Computed values

tetragonal Al2Cd3MgNa2Te8 [P-4, no. 81], elements: Cd and Mg
functional: HSE06
lowest Cd–Mg antisite pair formation energy: -0.01 eV